First-principles data

Y2Cu2Zn15 (space group R-3m) / r2SCAN meta-GGA / states at the Fermi level per eV per atom of its element (Y 4d): 1.10 / states at the Fermi level per eV per atom of its element (Cu 3d): 0.081 / states at the Fermi level per eV per atom of its element (Zn 3d): 0.009